DFT results

According to r²SCAN, FeTaSi (space group Ama2) has a spin polarisation of the current along its most favourable direction of 8 %, a maximum altermagnetic splitting ΔE<sub>max</sub> of 0.43 eV, an average altermagnetic spin splitting of 0.071 eV and an energy by which the lowest altermagnetic ordering is favored over its best non-AM competitor of 10.3 meV per magnetic atom.
According to r²SCAN, AgBI<sub>4</sub> (space group I-4) has a shear modulus of 6 GPa and an elastic modulus (E) of 14 GPa.
At the r²SCAN+U level, Os<sub>4</sub>Cu<sub>3</sub>CaO<sub>12</sub> (space group Im-3) shows a largest site-resolved magnetic moment of 0.91 μ_B, a magnetization of 0.00 T, a magnitude of the spin polarization at the Fermi level of 0.00 % and an energetic preference for ferromagnetism over the lowest-lying alternative ordering of -6 meV per magnetic atom.
At the a learned potential, on a structure that the potential relaxed and DFT didn't level, Hf3P2S3 (space group P-3m1) shows an equilibrium volume V<sub>0</sub> from ML force field relaxation only (no DFT relaxation) of 20.92 Å³ per atom, a formation energy from a machine-learning potential on its own relaxed structure without DFT relaxation of -1.472 eV/atom and a ΔE<sub>MLIP</sub> vs. competing phases (MLIP-relaxed, not DFT-relaxed) of 113 meV per atom.
According to r²SCAN, Al<sub>3</sub>C (space group P-3m1) has a ρ of 2.89 g/cm³, an E<sub>hull</sub> (compound itself excluded from the hull) of 183 meV per atom, an E<sub>coh</sub> of 4.54 eV/atom and a total DOS at the Fermi energy of 0.16 per eV per atom.
At the r²SCAN level, CoTaSi<sub>2</sub> (space group Cmcm) shows a volume per atom of 13 Å³ per atom.
According to r²SCAN, U<sub>3</sub>Si (space group C2/m) (remark: the magnetic order is undecided) has a net magnetization of 0.0 μB/atom.
According to optB86b-vdW, Zn<sub>3</sub>Co<sub>2</sub> (space group I4/mmm) has a calculated band gap of 0.0 eV.
According to r²SCAN, Ti<sub>2</sub>CaSrO<sub>6</sub> (space group Cmcm) has a net magnetization of 0.0 μB/atom.
At the r²SCAN level, Na3FeSc2Ir2O9 (space group P-6m2) shows a magnetisation with non-collinear order allowed of 0.00 T and a net magnetization per magnetic atom after relaxation of the spin directions of 0.00 μ_B.
At the r²SCAN level, Nb5CuB3 (space group Pm) shows a formation enthalpy of -0.6 eV/atom.
According to r²SCAN, La<sub>3</sub>B<sub>2</sub> (space group Pm) has a ρ of 5.52 g/cm³, an E<sub>coh</sub> of 5.06 eV/atom and a total DOS at the Fermi energy of 0.86 per eV per atom.
At the r²SCAN+rVV10 level, NiSe<sub>4</sub> (space group P1) shows a ρ of 5.66 g/cm³, an E<sub>hull</sub> (compound itself excluded from the hull) of 31 meV per atom, an E<sub>coh</sub> of 3.32 eV/atom and a total DOS at the Fermi energy of 0.13 per eV per atom.
At the r²SCAN level, FePd5As (space group P4/mmm) shows a largest site-resolved magnetic moment of 3.66 μ_B, a magnetization of 0.00 T, a magnitude of the spin polarization at the Fermi level of 0.00 % and an energetic preference for ferromagnetism over the lowest-lying alternative ordering of -42 meV per magnetic atom.
At the r²SCAN+rVV10 level, GaScTe<sub>2</sub>Se (space group P6<sub>3</sub>/mmc) shows a volume per atom of 29 Å³ per atom.
According to r²SCAN, InPdF<sub>5</sub> (space group P6<sub>3</sub>/mmc) has a net magnetization of 0.0 μB/atom.